Simulation summary

ZnAl2O4 spinel (Fd-3m), gap: HSE06, wavelength: 589, thickness: 500 by r2SCAN with independent particles and HSE06's gap, where absorption reaches 1 per μm => E(α = 1 μm⁻¹) 6.15 eV
Sr2CuSb2O8 (C2/m) by r2SCAN+U => V/N 14.3 Å^3/atom
Er3Tl (Pnma) by r²SCAN (remark: 4f moments left out) => magnetic moment 0.47 μB/atom
BaMg3GeN4 (Cm) by r2SCANh => magnetic moment 0.00 μB/atom
TiPdGe (P-62m), (10-11) face by r²SCAN => surface energy 1.70 J m⁻²
Al2S3 (R-3c) by r²SCAN => V/N 17.2 Å^3/atom
Sn(OH)Cl (C2/m) by r2SCAN+rVV10 => V/N 17.1 Å^3/atom
DySbTe3 (R3m) by r2SCAN+rVV10 => lattice thermal conductivity along the a axis at 300 K from the Boltzmann transport equation with r2SCAN 2.95 W/(m·K), component of the lattice thermal conductivity tensor along b at 300 K (DFT-r2SCAN, BTE) 2.95 W/(m·K), κph ∥ c (300 K, BTE, r2SCAN) 0.95 W/(m·K), phonon mean-free-path at a normalised accumulated thermal conductivity of 0.5 at 300 K (Peierls–Boltzmann equation, r²SCAN) 31.1 nm, average LTC at 300 K excluding isotope scattering, from r2SCAN Boltzmann transport calculations 2.31 W/(m·K), 4-phonon to total scattering rate ratio for heat-carrying modes (phonon BTE, r2SCAN, 300 K) 6.7 %
LiBa3Ti5Ta3O21 (Cmc2_1) by LDA => heat of formation -3.37 eV/atom
GeO (P2_12_12_1) by derived from AMSET without the carriers' screening of phonons (r2SCAN's bands fitted to HSE06's, with spin-orbit coupling), and from the phonons' Boltzmann equation (r2SCAN) => dimensionless figure of merit at 600 K, optimized over hole concentration, with the phonon thermal conductivity scaled from 300 K 0.174
YFe10Si2 (C2/m) by r²SCAN => incompressibility 130 GPa
CuZn3InS5 (P1) by Boltzmann equation in r2SCAN => coherence fraction κC/(κP + κC) at 300 K from r2SCAN BTE calculations 2.00 %, lattice thermal conductivity anisotropy ratio κ_max/κ_min at 300 K (BTE, r2SCAN) 1.16, worst-direction phonon thermal conductivity kph at 300 K (Boltzmann transport, r2SCAN) 11.16 W/(m·K), ⟨Γ/ω⟩ (phonon BTE, r2SCAN, 300 K) 1.90 %, average lattice thermal conductivity at 300 K from the Boltzmann transport equation with r2SCAN 11.93 W/(m·K)
orthorhombic perovskite CaHfO3 by r2SCAN, quasi-harmonic to first order => αV/3 at 300 K (r2SCAN) 7.9 10⁻⁶/K, r²SCAN mean coefficient of linear thermal expansion (CLTE) between 300 and 1000 K 9.1 10⁻⁶/K, mode-averaged Grüneisen parameter at 300 K calculated with the r²SCAN functional 1.51, r2SCAN thermal pressure coefficient at 300 K 3.92 MPa/K, r2SCAN a-axis CTE at 300 K 2.3 10⁻⁶/K, r2SCAN lattice thermal expansion coefficient (1/b)(db/dT) at 300 K 9.1 10⁻⁶/K; vs experiment: linear thermal expansion coefficient 7.28 10⁻⁶/K (298 to 1273 K), linear thermal expansion coefficient 7 10⁻⁶/K (283 to 1573 K)
Hf3NbAl2C2 (P3m1), pair: Hf Nb by a learned potential => ML-potential energy change for the most favourable interchange of two atoms (ML-relaxed cells, not DFT-relaxed) -0.20 eV, MLIP energy of the most stable alternative ordering relative to the crystal (smallest cells, or any cell if clearly below the crystal, relaxed with the MLIP but not DFT) -13 meV per atom
Bi17W3O34 (P1) by r2SCAN+U => shear modulus 28 GPa, modulus of elasticity 72 GPa
InGa7N8 (Cm) by r²SCAN => heat of formation -0.54 eV/atom
Y3RhSi3 (C2/m) by Meep, on r2SCAN => wire-grid PER at 248 nm 30.3 dB, wire-grid transmittance T at λ = 248 nm 45 %
RbLiZn3O4 (Cm), (10-1) face by r²SCAN (remark: may be polar) => surface energy 0.72 J m⁻²
VB2O4 (C2/c), temperature: 300 by HSE06 => relative contribution of four-phonon processes to the scattering of heat-carrying modes at 300 K, from the Boltzmann transport equation with HSE06 2.3 %, Λ50 at 300 K (phonon BTE, HSE06) 82.4 nm
Ga2MoO6 (P4_2/mnm), temperature: 900, bands: hse06, carriers: holes, doping: 19 by r2SCAN's bands fitted to HSE06's (with spin-orbit coupling) => band gap used in the calculation (HSE06 with spin-orbit coupling) 2.10 eV
HgCdPCl (Pna2_1) by r2SCAN+rVV10 => heat of formation -0.53 eV/atom
SmAgSe2 (P-421m) by r²SCAN (remark: 4f moments left out) => magnetic moment 0.00 μB/atom
Mg2CdTe3 (Cc) by r2SCAN with independent particles and G0W0's gap, where absorption reaches 1 per μm => E(α = 1 μm⁻¹) 3.30 eV
InSn3 (I4/mmm) by r²SCAN => bandwidth of hyperbolic dispersion 0.00 eV, CIELAB chroma 2, CIE 1976 lightness (L*) 94, CIELAB a* -2, CIELAB b* -1, plasma energy (minimum over polarisation directions) 10.05 eV